PBEsol on HSE06 geometries gives Cr on a lattice site (Cr_Ge) in Ge (at the measured lattice, charge 0, spin 1, about Td symmetry, nucleus: Cr with 4 Ge at 2.47 to 2.48 Å, part of the defect and with the most spin) (remark: not checked against measurements; may be spin-contaminated) a quadrupole coupling eQVzz/h of ⁵³Cr of 0.00 MHz.